First-principles data

Calculations on a single W adatom on Mo(211) with r2SCAN+rVV10 (remark: the adatom is metastable, as it's lower once it enters or rearranges the surface; the slab's magnetism may be an artefact) yield an energy change on exchange with a surface atom of -0.344 eV.